barium platinum silicide (Ba2PtSi) (space group R3m), neutral Pt vacancy, 28-atom simulation cell
functional: r²SCAN
mean outward relaxation of the nearest neighbours around the defect: 0.234 Å
largest atomic shift in the host crystal: 0.236 Å

Sc5Ru4Au (space group P4/mmm), (110) surface, 4.5 Å film
functional: r2SCAN+SOC
workfunction: 3.38 eV